Calculated properties

| Crystal | Space group | Case | Method | Result |
|---|---|---|---|---|
| Zr2S | Pnnm, no. 58 | (210) facet | r²SCAN | surface energy σ 1.5 J/m2 |
| Ca2ZnMn3Sn2O12 | P42/n | - | r2SCAN+U | calculated electronic band gap 1.1 eV |